First-principles data

1. amorphous As2Se3, reaction Se-Se + H2 → Se-H + H-Se of one molecule with one Se-Se bond, at one 2.36 Å bond picked as typical, with the attacked Se bonded to 1 Se and 1 As, and the leaving Se to 1 Se and 1 As at an angle of 97° to the bond: PBE0-D3(BJ) on r2SCAN+rVV10 geometries (remark: not checked against measurements; a learned potential made the glass) energy of the unreacted molecule adjacent to the bond vs. the isolated molecule and guest-free glass 0.38 eV